Computed values

Compound; Space group; Case; Theory; Remark; Result
SnZr2MoS8; C2/m; -; PBEsol; -; density of states within about 0.4 eV of the Fermi level 0.386 states/eV per atom
W2MoAl3N6; P3m1; neutral W_Mo center, 48-atom supercell; r2SCAN+rVV10; doubtful: the cells may differ in a second way, such as a distortion that only some of them made, so their differences needn't come from the stated change; "density of states within about 0.4 eV of the Fermi level 0.293 states/eV per atom; net spin moment of the cell 0.000 μB; largest spin moment on one atom 0.000 μB"